## Ti3NbGaGe7 (Imm2)
r2SCAN results
formation energy: -0.39 eV/atom

## rhombohedral CuZn6Be6GeS14 (#146)
r²SCANh results
theoretical band gap: 1.61 eV

## 4H-GaAs (#186)
r2SCAN results
bulk modulus: 72 GPa
measured: GaAs (cubic, F-43m): bulk modulus 75 GPa

## triclinic (NH4)3KSn4F12 (#1)
HSEsol results
volume: 12.6 Å³/atom

## monoclinic aluminum vanadium selenide (AlV2Se4) (#11)
r²SCAN+rVV10 results
shear modulus: 24 GPa
Young's modulus: 62 GPa

## tetragonal Cu4MgBeSi2Te8 (#81), (120) face
r²SCAN+rVV10 results
surface energy: 0.68 J/m2

## hexagonal yttrium scandium indium selenide (YSc2In3Se6) (#193), (0001) face
r²SCAN+rVV10 results
remark: may be polar
surface energy: 0.65 J/m2

## tetragonal Zr2NiSi4SbTe (#107)
r2SCAN results
shear modulus: 75 GPa
Young's modulus: 182 GPa